SevenNet-l3i5 (machine-learned potential) run on AuIn8Sb (C222) finished: volume = 28 A^3/atom
GW (G₀W₀@PBE) run on Sn2Ge2SeTe3 (Pm), -0.75% strain applied along the [100] axis finished: computed minimum direct band gap = 0.575 eV